Simulation summary

WTa<sub>7</sub> (#10)
functional: SCAN
density of states within about 0.2 eV of the Fermi level: 1.124 states/eV per atom

Cu2IrGa (Fm-3m), at 10 GPa
functional: DFT-PBE
density of states within about 0.2 eV of the Fermi level: 0.428 states/eV per atom
mean Fermi velocity: 7.051 10⁵ m/s

Fe<sub>2</sub>Pt<sub>3</sub>Pd<sub>3</sub> (#99)
functional: DFT-PBE
density of states within about 0.2 eV of the Fermi level: 0.956 states/eV per atom
spin polarisation near the Fermi level: -39.41 %
largest spin moment on one atom: 3.305 μB

Ag<sub>2</sub>CoPb (#225)
functional: WC
remark: not the ground state
density of states within about 0.2 eV of the Fermi level: 0.928 states/eV per atom
mean Fermi velocity: 2.722 10⁵ m/s
spin polarisation near the Fermi level: -68.92 %
largest spin moment on one atom: 1.623 μB

NaGaSe<sub>2</sub>, ultrathin sheet, on the lattice of InGaSe2
functional: LDA (VWN)
density of states within about 0.2 eV of the Fermi level: 1.239 states/eV per atom

C49 TiSi<sub>2</sub> (#63)
functional: revPBE
density of states within about 0.2 eV of the Fermi level: 0.269 states/eV per atom

HfTaCSi (#160)
functional: DFT-PBEsol
density of states within about 0.2 eV of the Fermi level: 0.567 states/eV per atom
mean Fermi velocity: 4.386 10⁵ m/s

In<sub>2</sub>GaSeS<sub>3</sub> (#156), at 6 GPa
functional: DFT (LDA)
density of states within about 0.2 eV of the Fermi level: 0.450 states/eV per atom

Ag<sub>2</sub>Ni<sub>3</sub>Sn<sub>2</sub> (#12), -3.6% biaxial strain in the (001) plane
functional: PW91
density of states within about 0.2 eV of the Fermi level: 0.605 states/eV per atom

Hf<sub>2</sub>ZrWSi<sub>4</sub> (#25)
functional: RPBE
density of states within about 0.2 eV of the Fermi level: 0.493 states/eV per atom

ZnTe (P63/mmc)
functional: AM05
density of states within about 0.2 eV of the Fermi level: 0.298 states/eV per atom
mean Fermi velocity: 5.130 10⁵ m/s

CsCl-type ScRu, at 8 GPa
functional: WC
density of states within about 0.2 eV of the Fermi level: 0.818 states/eV per atom
mean Fermi velocity: 5.669 10⁵ m/s

ordered Sr<sub>0.5</sub>Ca<sub>0.5</sub>CdO<sub>2</sub> (#123)
functional: MS2
density of states within about 0.2 eV of the Fermi level: 0.090 states/eV per atom

NbMnSi (#189), +3% biaxial strain in the (0001) plane, other dimensions held
functional: DFT-PBEsol
density of states within about 0.2 eV of the Fermi level: 0.791 states/eV per atom
spin polarisation near the Fermi level: 48.57 %
largest spin moment on one atom: 0.763 μB
energy relative to the unstrained cell: 35.34 meV/atom
mean in-plane stress, positive in tension: 13.34 GPa

Bi<sub>2</sub>RuFeO<sub>6</sub> (#146), +2% biaxial strain in the (0001) plane
functional: DFT-PBEsol
remark: doubtful: the average over energy may be far from the value at the Fermi level itself, and can even change the other way
density of states within about 0.2 eV of the Fermi level: 0.658 states/eV per atom

TiNbN<sub>2</sub> (#25), on the lattice of TiWN2
functional: rSCAN
density of states within about 0.2 eV of the Fermi level: 0.561 states/eV per atom
mean Fermi velocity: 3.036 10⁵ m/s

NbVN<sub>2</sub> (#51), +1.5% biaxial strain in the (010) plane
functional: DFT-PBE
density of states within about 0.2 eV of the Fermi level: 0.316 states/eV per atom
energy relative to the unstrained cell: 8.857 meV/atom
mean in-plane stress, positive in tension: 9.694 GPa

WAlN<sub>2</sub> (#156)
functional: PW91
density of states within about 0.2 eV of the Fermi level: 0.686 states/eV per atom
mean Fermi velocity: 2.362 10⁵ m/s

Ga<sub>3</sub>N<sub>2</sub>As (#156), +0.5% biaxial strain in the (0001) plane
functional: DFT-PBEsol
density of states within about 0.2 eV of the Fermi level: 0.130 states/eV per atom
energy relative to the unstrained cell: 0.295 meV/atom
mean in-plane stress, positive in tension: 1.136 GPa

Ti4InAlC2 (P-6m2)
functional: DFT (r2SCAN)
density of states within about 0.2 eV of the Fermi level: 0.306 states/eV per atom

Fe<sub>2</sub>Pd (#187)
functional: DFT (r2SCAN)
density of states within about 0.2 eV of the Fermi level: 0.900 states/eV per atom
spin polarisation near the Fermi level: -71.42 %
largest spin moment on one atom: 3.213 μB

ScNb (R-3m)
functional: DFT (LDA)
density of states within about 0.2 eV of the Fermi level: 1.347 states/eV per atom
mean Fermi velocity: 3.963 10⁵ m/s

NbSnPtS<sub>6</sub> (#8), -1.6% biaxial strain in the (010) plane
functional: vdW-DF-cx
density of states within about 0.2 eV of the Fermi level: 0.422 states/eV per atom

hexagonal antiperovskite NaBa<sub>3</sub>N
functional: DFT-PBEsol
density of states within about 0.2 eV of the Fermi level: 0.774 states/eV per atom

Hf<sub>3</sub>S<sub>2</sub>Se<sub>2</sub>Te<sub>2</sub> (#12)
functional: DFT (LDA)
remark: doubtful
density of states within about 0.2 eV of the Fermi level: 0.162 states/eV per atom

W<sub>2</sub>Mo (#164), +1.5% biaxial strain in the (0001) plane
functional: DFT-PBEsol
density of states within about 0.2 eV of the Fermi level: 0.508 states/eV per atom
mean Fermi velocity: 7.626 10⁵ m/s
energy relative to the unstrained cell: 11.54 meV/atom
mean in-plane stress, positive in tension: 7.782 GPa

Au<sub>2</sub>Cu<sub>2</sub>In<sub>3</sub>Sn (#25), +2% biaxial strain in the (010) plane
functional: DFT (r2SCAN)
remark: doubtful
density of states within about 0.2 eV of the Fermi level: 0.293 states/eV per atom
energy relative to the unstrained cell: 0.914 meV/atom

TiN (#225), on the lattice of InN
functional: DFT-PBE
density of states within about 0.2 eV of the Fermi level: 0.699 states/eV per atom
mean Fermi velocity: 4.757 10⁵ m/s
shear modulus (Hill average): 34.95 GPa
Young's modulus (Hill average): 82.29 GPa
elastic constant C11: 44.41 GPa
elastic constant C12: 41.55 GPa
measured: unstrained TiN (NaCl type, Fm-3m): Young's modulus 390 GPa; unstrained TiN (cubic, Fm-3m): shear modulus 192 GPa

Sr<sub>2</sub>MoO<sub>4</sub> (#139), at 6 GPa
functional: r²SCAN+rVV10
density of states within about 0.2 eV of the Fermi level: 0.308 states/eV per atom

MnZnAsF (#156), at 6 GPa
functional: DFT-PBEsol
density of states within about 0.2 eV of the Fermi level: 0.365 states/eV per atom
mean Fermi velocity: 3.510 10⁵ m/s
spin polarisation near the Fermi level: -42.13 %
largest spin moment on one atom: 4.036 μB

WNb<sub>2</sub>C<sub>3</sub> (#164), at 5 GPa
functional: DFT-PBE
density of states within about 0.2 eV of the Fermi level: 0.405 states/eV per atom

ordered Hf<sub>0.4</sub>Zr<sub>0.2</sub>Ti<sub>0.4</sub>N (#44), -0.8% biaxial strain in the (100) plane
functional: DFT-PBE
density of states within about 0.2 eV of the Fermi level: 0.390 states/eV per atom
energy relative to the unstrained cell: 2.515 meV/atom
mean in-plane stress, positive in tension: -4.480 GPa